According to DFT-LDA, Cl8 Hf1 Zr1 (#3) (ε_biax = +1.5% in the (001) plane) (remark: doubtful) has an electron effective mass of 4.93 electron masses.